Computed values

ordered Hf0.5Zr0.5O2 (Pc), Fe_Hf, polar orthorhombic phase, Hf and Zr in alternate (001) planes, charge +2, spin 2, about C1 symmetry, nucleus: Fe with 6 O at 1.79 to 1.94 Å, part of the defect and with the most spin by PBEsol on HSE06 geometries (remark: transition-metal guests' couplings missed their lab check; a lower, rearranged state exists; the ground state is unsure; the orbital term is left out, and may be large) => isotropic ⁵⁷Fe hyperfine coupling constant A_iso -10.7 MHz, ⁵⁷Fe dipolar hyperfine parameter A_dip (A∥ = A_iso + 2A_dip) -0.48 MHz
the aqueous oxidation of the Ge-H bond of GeH(GeH3)F-H (a cluster model of germanium) by peracetic acid, 3 further explicit waters, etchant at 1 mol/L, multistep oxidation by ωB97M-V/C-PCM//B3LYP-D4 (remark: this method missed its lab check) => Gibbs free energy of the reactant complex relative to the separated reactants at 25 °C 36.2 kJ/mol, relative Gibbs energy of the intermediate adduct (25 °C, separated reactants taken as zero) 25.2 kJ/mol, Gibbs free energy of the product complex relative to the separated reactants at 25 °C -351.4 kJ/mol
amorphous SiOC (9 at.% C, no H, modeled as Si42C10O64), reaction Si-O + H2O → Si-OH + H-O of one molecule with one Si-O bond, one bond chosen as representative, 1.63 Å long, coordination 3 O + 1 C at the attacked Si and 2 Si at the leaving O, angle at that O 139° by r²SCAN+rVV10 (remark: the glass is a bond-switching model) => theoretical E_g(Γ) before the molecule arrives 5.45 eV, theoretical zone-center band gap of the supercell with the intact molecule next to the reaction site 5.34 eV, theoretical zone-center band gap of the reacted supercell 5.11 eV
a-In–Ga–Zn–O with cation ratio In:Ga:Zn = 1:1:4, Zn atom (bonded to 4 O; 3.49 Å from the defect) at an O vacancy (charge +2; the missing O was bonded to 2 Ga and 1 Zn; nearest metals Zn at 2.6 Å, Ga at 3.0 Å, Zn at 3.1 Å, Ga at 3.1 Å and In at 3.1 Å) by r²SCAN (remark: not checked against measurements; a learned potential made the glass; includes a lasting rearrangement of the glass; without the cell's charged background, about 0.2 eV higher per unit of positive charge; with the core hole its sign may differ) => initial-state chemical shift of the Zn 1s binding energy from its mean in the defect-free film 0.48 eV, change in the atom's initial-state Zn 1s binding energy on introducing the defect -0.03 eV
monoclinic gallia, H_i-C_O pair, charge -1, at a 3-fold site of O, Cs symmetry, local vibrational mode: the 4th highest of 4, mainly a stretch of Ga-C by r²SCAN (remark: its lab check passed, but had no case like this; may lie within the host's longitudinal optical band) => vibrational frequency in the harmonic approximation 830 cm⁻¹
α-cristobalite SiO2(101) with 4.9 single silanols per nm², reaction O-ZrCl3* + H2O + H2O → O-ZrCl2(OH)* + HCl + H2O (co-reactant's ligand exchange; following O-H* + ZrCl4 → O-ZrCl3* + HCl; the grafted Zr is bonded to one O and one OH of the surface), 1.63 nm² cell by ωB97M-V//r²SCAN+rVV10 with a CCSD(T) cluster correction (remark: r2SCAN+rVV10 missed its lab check on barriers) => barrier height referenced to the adsorbed state 1.48 eV, relative energy of the transition state (zero = separated reactants) -0.29 eV, reverse barrier from the adsorbed products 0.25 eV, E_a,overall incl. desorption (largest energy increase from any state to a later one) 2.01 eV
transition structure for the gas-phase conversion of HCl and Si(NH2)4 into NH3 and SiCl(NH2)3, singlet path, step 1 of 2; second reactant: a molecular model of an amino group; surface modeled: silicon nitride by ωB97X-D3(BJ) => magnitude of the imaginary wavenumber 278 cm⁻¹, sum of Hirshfeld charges on the atoms of the first reactant -0.25 e
CF3C(O)O adsorbed on Ru(0001) by r²SCAN+rVV10//rev-vdW-DF2 (remark: the same calculation in rev-vdW-DF2 missed its lab check) => formation energy (gas-phase reference states: H2O, CH4, HF, H2) 3.40 eV
single Nb atom on freestanding pristine monolayer InSe, at the transition state for crossing the sheet by r²SCAN+rVV10 (remark: the highest hop lies on one face, not in the crossing) => distortion energy of the sheet 4.25 eV
TiAlN2 (I41/amd), Pt diffusion by exchange with a vacancy, alloy with ordered site occupancy, diffusing atom at a N lattice site, forming a pair with a missing N atom by RPBE on r²SCAN geometries (remark: not checked against measurements) => impurity–vacancy binding energy (positive if attractive) 1.11 eV
the aqueous equilibrium [GaCl3(H2O)] ⇌ [GaCl3(OH)]⁻ + H⁺ by PBE0-D3(BJ)/SMD//B3LYP-D4 with 12 explicit outer waters (remark: the same calculation in ωB97M-V/SMD missed its lab check; the method's mean absolute error on like measurements is 2.2 log units) => acidity constant pK_a at 25 °C 1.6
a-InGaZnO4 (low density, 5.53 g/cc), O atom (neighbours Ga at 1.87 Å (which has 4 O), Zn at 2.02 Å (4 O), Zn at 2.05 Å (4 O), Ga at 2.13 Å (4 O); 2.53 Å from the defect) at an O vacancy holding two H (charge 0; as two H on metals; the missing O was bonded to 2 In, 1 Ga and 1 Zn; nearest metals Ga at 1.7 Å, Zn at 2.1 Å, In at 2.5 Å, In at 2.8 Å and Ga at 2.9 Å) by r²SCAN (remark: not checked against measurements; a learned potential made the glass; with the core hole its sign may differ) => initial-state chemical shift of the O 1s binding energy from its mean in the defect-free film 0.19 eV, change in the atom's initial-state O 1s binding energy on introducing the defect -0.44 eV
a-In–Ga–Zn–O with cation ratio In:Ga:Zn = 2:1:2, O atom (neighbours Ga at 1.91 Å (which has 5 O), In at 2.04 Å (5 O), In at 2.19 Å (6 O); 3.23 Å from the defect) at an O vacancy holding one H (charge -1; as H on metal; the missing O was bonded to 3 In; nearest metals In at 2.1 Å, In at 2.1 Å, In at 2.2 Å, Ga at 3.3 Å and In at 3.3 Å) by LAK on r²SCAN geometries (remark: such values missed their lab check; a learned potential made the glass; metals trap two of the electrons, and in HSE06 such forms are almost never as stable as charge +1) => ¹⁷O quadrupole coupling constant (C_Q) 4.46 MHz, EFG tensor asymmetry 0.84
a shorted capacitor of tetragonal (P42/nmc) ZrO2 (100) between Si-ended CoSi2(001) electrodes, 8 cation planes thick, clamped to the polar phase's lattice, pseudocubic indices, fourfold axis in the plane along the polar phase's long axis, fluorite-type CoSi2 strained to fit the film, abrupt single-domain model by RPBE on r²SCAN+rVV10 geometries (remark: the same calculation in HSE06 missed its lab check; the film's middle turned polar) => electron injection barrier (average of top and bottom contacts) 1.35 eV, Φ_Bp (mean of top and bottom interfaces) 2.56 eV
Ru(acac)2 adsorbed on Al-terminated RuAl(100), acac: acetylacetonate by r²SCAN+rVV10//rev-vdW-DF2 (remark: the same calculation in rev-vdW-DF2 missed its lab check) => formation energy ΔE_f with respect to solid ruthenium and gaseous CH4, H2O and H2 7.77 eV
amorphous In-Ga-Zn oxide (In:Ga:Zn = 1:1:2), Zn atom (bonded to 3 O; 3.46 Å from the defect) at an O vacancy holding two H (charge +2; as one H on metal and a hydroxyl; the missing O was bonded to 1 In, 1 Ga and 2 Zn; nearest metals In at 2.0 Å, Zn at 2.2 Å, Zn at 2.4 Å, Ga at 2.6 Å and Zn at 3.5 Å) by r²SCAN (remark: such values missed their lab check; a learned potential made the glass; includes a lasting rearrangement of the glass) => ⁶⁷Zn quadrupolar coupling constant C_Q 50.4 MHz, EFG tensor asymmetry 0.57
perovskite-type NaTaO3, pseudomorphic (001) layer, in-plane strain ε_xx = ε_yy = +1%, P21/m, pseudocubic axes b ≥ a, one domain, constant-strain conditions at 0 K by GGA-PBEsol (remark: the same calculation in r2SCAN+rVV10 missed its lab check; the soft mode is very sensitive to the pseudopotentials) => effective dielectric constant perpendicular to the film plane over a ±1 MV/cm field range 116, out-of-plane ΔP at 1 MV/cm 10.16 μC/cm2, out-of-plane energy storage density at 1 MV/cm 4.67 J/cm³
a Si vacancy with added 4 H near the interface of SiO2 on Si(001) (model 3), 3.4 Å into the Si from interface 1 by r²SCAN (remark: one site in one model; includes a wider rearrangement of the stack; not checked against measurements) => binding energy (positive if bound) relative to 4 separate atoms of interstitial H 8.3 Å into the Si (Fermi level at the CBM of Si) 8.16 eV
decomposition of adsorbed CH3CC to adsorbed CH3C and adsorbed atomic carbon on the Ir(111) surface by rev-vdW-DF2 (remark: not checked against measurements) => surface reaction energy ΔE, each adsorbate in its own cell -0.75 eV
bilayer of α-In2Se3-type Ga2Se3 (fourfold side down) with its upper layer shifted 7/12 of the cell's long diagonal from AbBcA AbBcA stacking, sites lettered from the bottom, anions in capitals, AbBcA BcCaB is at 1/3 by r²SCAN+rVV10 (remark: not checked against measurements) => energy relative to AbBcA BcCaB stacking 11.07 meV per unit cell, distance from the top atomic plane of the lower layer to the bottom atomic plane of the upper layer 3.339 Å, ΔV (top vacuum − bottom vacuum) -2494.6 mV
a-Si3N4 with an areal density of 4.3 per nm² for NH2 and 4.3 per nm² for NH, reaction N-[C2H6ClSi]* + MoCl5 → N-MoCl4* + [C2H6ClSi]Cl at a full inhibitor layer of dichlorodimethylsilane (bound by SiMe2Cl2 + H* → SiC2H6Cl* + HCl; 2.6 per nm²), lateral cell area 1.16 nm², under 10 Pa of gas by transition-state theory on HSE06-D3(BJ)//r²SCAN+rVV10 (remark: not checked against measurements; from a constrained structure, not a true saddle; its edge-sharing tetrahedra may be unusually reactive; its electronic state is in doubt; one patch of a glass that a learned potential made; the slab has a lower form; with estimated vibrations) => log10(k/s⁻¹) from the adsorbed state at 400 °C -14.9
aqueous half-reaction [SbOF2(OH)3]²⁻ + 2 H⁺ + 2 e⁻ ⇌ [SbF2(OH)3]²⁻ + H2O by ωB97M-V/SMD//B3LYP-D4 with no outer waters (remark: this method missed its lab check; the method's mean absolute error on like measurements is 0.49 V) => standard-state reduction potential referenced to SHE 0.43 V
amorphous In-Ga-Zn oxide (In:Ga:Zn = 2:3:1), O atom (bonded to 3 Ga; 2.87 Å from the defect) at interstitial H (charge -1; as H on metal; nearest metals Ga at 1.5 Å, Ga at 1.9 Å, Ga at 3.1 Å, Ga at 3.6 Å and In at 3.8 Å) by r²SCAN (remark: such values missed their lab check; a learned potential made the glass; usually not the lowest form at this charge; includes a lasting rearrangement of the glass) => ¹⁷O quadrupole coupling constant (C_Q) 5.40 MHz, EFG tensor asymmetry 0.42
Si-terminated tetragonal WSi2(112) with one W atom 1.2 Å below the surface replaced by Mg, Mg displaced from the lattice site after relaxation by RPBE on rescaled rev-vdW-DF2 geometries (remark: the same calculation in rev-vdW-DF2 missed its lab check on pure metals) => E_f(Mg_W) with respect to solid Mg and W 1.79 eV, segregation energy relative to the equivalent site 5.1 Å below the surface (negative if this site is favored) -0.47 eV
a single Rh adatom on bare C54-TiSi2(001) by r²SCAN+rVV10 (remark: the adatom is metastable, as it's lower once it enters or rearranges the surface; the thin slab distorts; the surface is metastable, as it has a lower form) => adatom–Si bond length (shortest) at the most stable site 2.24 Å, elevation above the unadsorbed surface's outermost atom at the energetically lowest site 1.53 Å, Bader charge at the most stable site -1.37 e, unsigned Hirshfeld spin moment of the adatom in its ground-state adsorption site 0.00 μB
gas-phase reaction Si5H12 + NH3 → Si(SiH3)3(NH2) + SiH4 by r²SCAN-D4//PBE0-D3(BJ) (remark: not checked against measurements) => ΔH_298K for the reaction -7.3 kJ/mol
Ga–N bond cleavage in Ga(OH)2(H2O)-NHGa(OH)2(H2O) (a cluster model of GaN) by HF in aqueous solution, with 3 extra explicit water molecules and 1 M etchant, route where the new group first attaches to the metal by PBE0-D3(BJ)/SMD//B3LYP-D4 (remark: this method missed its lab check; the change with temperature is unreliable; the metal has fewer neighbors than in many solids, so may react far more easily than its film; the metal may hold too few waters; ωB97M-V's barriers on metals are below measured ones; forms with a further bridge, which can be much lower, were left out) => log10 of the pseudo-first-order Eyring rate constant per bond in s⁻¹ at 80 °C and 1 mol/L etchant 6.1
hydroxylated α-Al2O3(0001), with 15.3 bridging OH per nm², band of the O-H stretch of hydrogen-bonded OH bonded to two Al (the 3rd highest in wavenumber of 4 such; one mode per cell) at the reacting site before the step O-H* + O-MoF5* → (O)2MoF4* + HF (earlier: MoF6 binds at O-H and loses F as HF), 1.4 nm² cell by GGA-PBEsol (remark: not checked against measurements; rough, from few k-points) => integrated IR absorption intensity per cell, summed over both in-plane polarisations 720 km/mol
the aqueous conversion of [Zn(C3H5O3)(H2O)5]⁺ (octahedral, singlet, ligand bound by 1 carboxyl O, protonated at alcohol O) to [Zn(C3H5O3)(H2O)3]⁺ (trigonal bipyramidal, singlet, ligand bound by 1 alcohol OH and 1 carboxyl O, protonated at coordinated alcohol O), balanced by liquid water; ligand, in any protonation state: L-lactate by r²SCAN-D4/SMD//B3LYP-D4 with no outer waters (remark: not checked against measurements) => standard Gibbs free energy change at 25 °C 7.5 kJ/mol
m-HfO2 (P21/c) with 25 cat.% Zr filling consecutive cation layers one by one along the polar phase's a axis, relaxed lattice, Hf24Zr8O64 simulation cell by r²SCAN+rVV10 => minimum pseudocubic lattice parameter 5.099 Å, intermediate pseudocubic lattice constant 5.196 Å, long-axis lattice parameter of the pseudocubic cell 5.267 Å
gaseous SiMe2(NHtBu), name: (tert-butylamido)dimethylsilicon by ωB97M-V without VV10//ωB97X-D3(BJ) => permanent dipole moment (PDM) 0.97 D
transfer of one N(CH3)2 group from adsorbed Al(N(CH3)2)2(acac) to the Al/Co-terminated CoAl(110) surface to leave adsorbed Al(N(CH3)2)(acac), acac: acetylacetonate by harmonic transition-state theory on r²SCAN+rVV10//rev-vdW-DF2 (remark: the same calculation in rev-vdW-DF2 missed its lab check on barriers; the program warned about an electronic state; the slab's lower magnetic state isn't used) => log10 of the forward rate constant in s⁻¹ at 200 °C 2.4, log10 of the forward rate constant in s⁻¹ at 300 °C 4.4, log10 of the forward rate constant in s⁻¹ at 400 °C 5.8, log10 of the reverse reaction rate per site in s⁻¹ at unit coverages and 300 °C 1.6, log10 of the reaction probability per gas-surface collision at 300 °C 0.0